Calculated properties

With r²SCAN, we obtain for Be2KB3O7 (C2/c) (at 300 K) a median velocity of phonons carrying heat along the best-conducting direction of 2.4 km s⁻¹ and a κ-weighted median phonon lifetime for transport along the most conductive direction of 4.3 ps.
Calculations on a W-on-Sr antisite defect in tristrontium tungstate (P21/c) (site 2a at 0 0 0, in the growth that favours it most) with r2SCAN with HSE06 band edges (remark: further charges may be stable) yield an energy of formation for net charge +2 with the electron chemical potential at the VBM of -4.43 eV.
With r2SCAN with spin–orbit coupling, we obtain for Co2RuGaC (P4/mmm) a magnetic anisotropy constant K of -1.52 MJ/m³ and a MCA energy of -0.27 meV per magnetic atom.
With r2SCAN with spin–orbit coupling, we obtain for Ga2Ni9Fe (P4/mmm) a magnetic anisotropy constant K of -0.19 MJ/m³ and a MCA energy of -0.026 meV per magnetic atom.
With r2SCAN with spin–orbit coupling, we obtain for SnFeMn6N2 (P4/mmm) a mL(Fe) with spins along the c direction of 0.053 Bohr magnetons, a mL(Sn) with spins along the c direction of 0.002 Bohr magnetons, a Fe orbital magnetic moment (spin quantization axis along a) of 0.054 Bohr magnetons and a Sn orbital magnetic moment (spin quantization axis along a) of 0.000 Bohr magnetons.
With r2SCAN+rVV10, we obtain for Rb6I5 (C2/m) a ΔE_hull of 30 meV per atom, a cohesive energy per atom of 2.64 eV/atom, a ρ_calc of 3.28 g/cm³ and an energy of formation including the spin-orbit interaction of -1.512 eV/atom.
With r2SCAN+rVV10 shifted to the HSE06 gap, we obtain for MnBiCsSe3 (Cmcm) a photon energy at which the direct absorption coefficient reaches 10 μm⁻¹ of 2.81 eV.
Calculations on CuAgGeSe3 (Cc) with GW (G0W0@HSE06) yield a computed smallest direct gap of 0.58 eV.
With r2SCAN with spin–orbit coupling, we obtain for Rh3CrTi4 (P4/mmm) a mL(Cr) with spins along the c direction of -0.003 Bohr magnetons and a Cr orbital magnetic moment (spin quantization axis along a) of -0.002 Bohr magnetons.
Calculations on PtCa3NaO6 (R-3c) with HSE yield a max abs(m) in Pt atomic spheres of 0.43 Bohr magnetons and a max abs(m) in O atomic spheres of 0.12 Bohr magnetons.
With r2SCAN+rVV10, we obtain for the 197Au Mössbauer effect in C10H10AuClN2S2 (C2/c) an Au quadrupole splitting of -6.86 mm/s, a Vzz(Au) of -63.1 ×10²¹ V/m² and an EFG asymmetry parameter η at the Au site of 0.39.
Calculations on rhombohedral BaTiO3(11-20) covered by tetragonal NbP(001) with r2SCAN+rVV10 (remark: this method failed a lab check: work of separation) yield a separation work of 0.70 J/m2.
Calculations on Ca2NbVO6 (P-1) with r²SCAN yield an antiferromagnetic transition temperature of 90 K, a mean-field transition temperature TMF of 120 K, a paramagnetic Curie temperature θp of -131 K, a width of the magnon spectrum of 36 meV, a fastest spin-wave speed of 19 km s⁻¹ and a minimum magnon velocity v_min of 13 km s⁻¹.
With r2SCAN+rVV10, we obtain for GaPSe3S (P1) an rms vibrational amplitude of Se in the a direction at 298 K of 0.105 Å, a root mean square displacement (RMSD) of Se along the crystallographic b axis at 298 K of 0.117 Å, a root-mean-square displacement of selenium along the c axis at 298 K of 0.124 Å, an rms vibrational amplitude of S in the a direction at 298 K of 0.122 Å, a root mean square displacement (RMSD) of S along the crystallographic b axis at 298 K of 0.101 Å and a root-mean-square displacement of sulfur along the c axis at 298 K of 0.099 Å.
With HSE06 with spin–orbit coupling, we obtain for hole transport in Sc2Ba2O5 (P4/mmm) a maximum power factor divided by relaxation time at room temperature of 8.7 ×10¹⁰ W/(m K² s), a maximum power factor divided by relaxation time at 600 K of 26 ×10¹⁰ W/(m K² s) and a maximum power factor divided by relaxation time at 900 K of 43 ×10¹⁰ W/(m K² s).
With r²SCAN, we obtain for Os2Sr6ON6 (R-3) a modulus of the osmium nuclear quadrupole coupling e²Qq/h of 705 MHz and a highest-frequency Os NQR line of 352 MHz.
With r²SCAN, we obtain for Al2AgPtTi2 (P-6m2) a paramagnetic Curie temperature θp of 231 K.
With r2SCAN+rVV10 with HSE06 band edges, we obtain for P3121 B2O3(01-11) on I4/mmm Bi2O2Te(112) (remark: this method missed its lab check) an electron barrier from Bi2O2Te into B2O3 of 3.36 eV.
With r2SCAN with HSE06 band edges, we obtain for O-site Cl in zircon lutetium orthovanadate (remark: further charges may be stable) a (1+/0) level relative to the valence band maximum of 3.36 eV.
Calculations on AgSr3 (P4/mmm) with r²SCAN yield a net magnetic moment μ of 0.00 μB/atom.
With r2SCAN+rVV10 with HSE06 band edges, we obtain for a film of orthorhombic Sb2Se3(100) on monoclinic BiSe2(100) a hole barrier from Sb2Se3 into BiSe2 of -0.55 eV and an electron barrier from BiSe2 into Sb2Se3 of 0.09 eV.
Calculations on Mn2PaNbO8 (P1) with r2SCAN+U yield an electron band mass of 3.50 mₑ.
With r²SCAN, we obtain for TlAuNa4 (Fmmm) a Vzz(Au) of -36.3 ×10²¹ V/m², an EFG asymmetry parameter η at the Au site of 0.03, a modulus of the gold nuclear quadrupole coupling e²Qq/h of 480 MHz and a highest-frequency Au NQR line of 240 MHz.
Calculations on RhBa4O6 (R-3c) with r²SCAN yield a paramagnetic Curie temperature θp of 4.1 K.
Calculations on PtSc (Pnma) with r²SCAN yield a Vzz(Pt) of -18.1 ×10²¹ V/m² and an EFG asymmetry parameter η at the Pt site of 0.40.
Calculations on Ga-site Cu in a-Ga40O60 (at.%) (mean over sites) with HSE (remark: this method missed its lab check; a learned potential made the glass) yield a vertical transition level (0 → -1) relative to the valence band maximum of 2.61 eV, a vertical CTL (0 → -1) depth from the CBM of 1.14 eV, a vertical transition level (-1 → 0) relative to the valence band maximum of 0.42 eV, a vertical CTL (-1 → 0) depth from the CBM of 3.33 eV and a vertical transition level (-2 → -1) relative to the valence band maximum of 2.24 eV.
With HSE06 with spin–orbit coupling, we obtain for hole transport in Y2Te4O11 (C2/c) a maximum power factor divided by relaxation time at 600 K of 12 ×10¹⁰ W/(m K² s).
Calculations on AlAuHf2 (P4/mmm) with r²SCAN yield a Vzz(Hf) of 8.64 ×10²¹ V/m², a modulus of the hafnium nuclear quadrupole coupling e²Qq/h of 704 MHz, a highest-frequency Hf NQR line of 151 MHz, a Vzz(Au) of -17.7 ×10²¹ V/m² and an EFG asymmetry parameter η at the Au site of 0.00.
With r²SCAN, we obtain for a neutral vacant Sn site in Sn2In3PtY3 (P-62m) (Sn-rich) (remark: ends as Pt on Sn's site, 4.9 Å from a vacancy of Pt) a defect formation enthalpy ΔHf of 0.15 eV.
Calculations on a Ti-on-Sr antisite defect in Sr2TiO9P2 (Cc) (site 4a at 0 0.38 0.5, in the growth that favours it most) with r2SCAN with HSE06 band edges (remark: further charges may be stable) yield a formation energy with the Fermi level at midgap of 0.05 eV.
With r2SCAN with spin–orbit coupling, we obtain for electrons in Sn4GeTe4Se (R3m) (remark: The undoped crystal's own electrons and holes change the coefficient by 10 μV/K or more up to 10¹⁸ per cm³ at 300 K, up to 10¹⁹ at 600 K and up to 10²⁰ at 900 K, and the second set's often at heavier doping and lower temperature too. Those values hang on the gap, and on giving electrons and holes the same relaxation time. r2SCAN usually makes a gap too narrow. HSE06 gives these bands a gap of 0.17 eV) a maximum power factor divided by relaxation time at room temperature of 17 ×10¹⁰ W/(m K² s), a maximum power factor divided by relaxation time at 600 K of 64 ×10¹⁰ W/(m K² s) and a maximum power factor divided by relaxation time at 900 K of 130 ×10¹⁰ W/(m K² s).
With r²SCAN, we obtain for Co70Hf16B14 amorphous alloy (remark: a learned potential made the glass; the density missed its lab check) a mean coordination by solid-angle shells of 12.025 and a mean bond length by solid-angle shells of 2.533 Å.